Simulation summary

[r²SCAN+D3(BJ)] Zr2S3Se (space group C2/m), Te substituting for Se, 1 in 6: ΔE_sub = 0.90 eV
[r²SCAN] Al5B20C2N23 (space group P1), middle pair (remark: doubtful: the reference from which the result counts may be unsound): binding energy Eb of the defect pair (negative for attraction) = -0.484 eV